First-principles data

We ran r²SCAN with HSE06 band edges on a Nb-on-Al substitution (NbAl) in monoclinic GaAl₇N₈ (Cm) (chemically ordered alloy, 4b site, 4 N neighbors, mean bond length 1.89 Å) and found that its most positive thermodynamically stable charge state is 2 e.
When a Mn-on-N substitution (MnN) in tetragonal Ta₄N₅ (I4/m) (lowest-energy inequivalent site) is calculated with r2SCAN, the Bader charge on Mn is 0.68 e, the local magnetic moment on Mn is 3.36 μ_B, the defect relaxation volume is 2.5 Å³, the nearest Mn–N separation is 2.21 Å and the nearest Mn–Ta separation is 2.72 Å.
When the etch step *Co + *F → CoF(g) (the Co is an adatom, and takes F from the terrace) on Co(0001) with a terrace F coverage of 1.2 nm⁻² (0.84 nm² slab cell) is calculated with r²SCAN+rVV10, the r(Co-F) at the TS, bond formed is 2.28 Å, the length of the shortest of 3 scissile Co-F bonds in the transition-state geometry is 2.15 Å, the length of the longest of 3 scissile Co-F bonds in the transition-state geometry is 4.01 Å and the lower limit of the imaginary vibrational frequency at the transition state is 62 cm-1.
When the reaction Al(CH3CH(CH2)CH3)2(acac)* → Al(CH3CH(CH2)CH3)2* + acac* on Al-terminated NiAl(100) (acac: acetylacetonate) is calculated with harmonic transition-state theory on optB88-vdW//rev-vdW-DF2 (remark: the same calculation in rev-vdW-DF2 missed its lab check on barriers; only an estimate, as no saddle converged), the decadic logarithm of the forward rate coefficient in s⁻¹ at 200 °C is 3.1, the decadic logarithm of the forward rate coefficient in s⁻¹ at 300 °C is 5.0, the decadic logarithm of the forward rate coefficient in s⁻¹ at 400 °C is 6.4, the common logarithm of the rate constant of the back reaction in s⁻¹ per site, at 300 °C and unit coverages is 5.8 and the log10 of the probability of reaction per surface impingement from the gas at 300 °C is 0.0.
When the gas-phase oxidative addition Rh(CH2CHCH2)(CO)2 + H2S → RhH(CH2CHCH2)(SH)(CO)2 is calculated with ωB97M-V//ωB97X-D3(BJ) (remark: this method missed its lab check on transition metals' reaction enthalpies; a species has a lower, rearranged form; the path may end in a higher isomer of the product), the enthalpy change from reactants to products at 298 K is 11.4 kJ mol⁻¹, the ΔG_rxn (100 °C, 1 bar) is 69.1 kJ mol⁻¹, the ΔG_rxn (200 °C, 1 bar) is 84.5 kJ mol⁻¹, the ΔG_rxn (300 °C, 1 bar) is 99.9 kJ mol⁻¹ and the ΔG_rxn (400 °C, 1 bar) is 115.0 kJ mol⁻¹.
We ran rev-vdW-DF2 on CH₃CH₂CH₂CH₃/Rh(100) (remark: this method missed its lab check on binding energies) and found that its harmonic free energy of adsorption at 10 Pa and 200 °C is 0.54 eV, its harmonic free energy of adsorption at 10 Pa and 300 °C is 0.77 eV and its harmonic free energy of adsorption at 10 Pa and 400 °C is 0.99 eV.
We ran RPBE on r²SCAN geometries on Ge substituting for Ti in amorphous TiB₂ (site-averaged) (remark: not checked against measurements; a learned potential made the glass) and found that its substitution energy with bulk Ge and bulk Ti as reference states is 3.53 eV.
We ran r²SCAN+rVV10 on the (010) face of orthorhombic NiSi (Pnma, b shortest), initially bare, with oxygen adsorbed at an areal density of 7.1 atoms nm⁻² (1.13 nm² slab cell) (remark: a rebuilt layer, which a real surface needn't reach; from a provisional projection; the starting surface has a lower form) and found that its mean pre-modification ICOHP of the unbroken back bonds to Ni for a lifted surface Si atom that binds 3 added O is -2.27 eV and its post-modification average ICOHP of the intact back-bonds to Ni from a raised surface Si coordinated to 3 added O is -2.47 eV.
We ran binary-encounter-Bethe (BEB) theory on G0W0 levels//ωB97X-D3(BJ) on gaseous AgCl(CO) (name: carbonylchlorosilver) (remark: not checked against measurements) and found that its electron-impact total ionization cross section (TICS) at 70 eV is 11.9 Å², its electron-impact total ionization cross section (TICS) at 100 eV is 11.8 Å², its electron-impact total ionization cross section (TICS) at 200 eV is 9.73 Å², its electron-impact total ionization cross section (TICS) at 500 eV is 5.95 Å² and its electron-impact total ionization cross section (TICS) at 1000 eV is 3.67 Å².
We ran optB86b-vdW on r²SCAN geometries on dissolved Bi in W (Pm-3n) (remark: the same calculation in r2SCAN missed its lab check on differences between solutes) and found that its equilibrium activation energy for diffusion by the vacancy mechanism, relative to its most stable site is 5.57 eV.
We ran r2SCAN on the 12 O atoms (those within 4 Å of the defect) at an O vacancy holding one H (charge +1; as H on metal; the missing O was bonded to 2 Ga and 1 Zn; nearest metals Ga at 1.6 Å, Zn at 2.3 Å, Ga at 2.8 Å, Ga at 2.8 Å and Ga at 3.2 Å) in amorphous Ga-Zn oxide (Ga:Zn = 5:1) (remark: not checked against measurements; a learned potential made the glass; without the cell's charged background, about 0.2 eV higher per unit of positive charge) and found that its mean initial-state ΔEB(O 1s) relative to the same atoms with no defect is 0.14 eV.
When a near-interface Ge dangling bond with three O back-bonds at GeO₂/Ge(111) (within non-crystalline GeO₂, 5.9 Å from interface no. 2) is calculated with HSE06 (remark: one site in one model; its depth differs with its charge; this method missed its lab check), the defect effective U parameter centered on charge state 0 is 0.08 eV.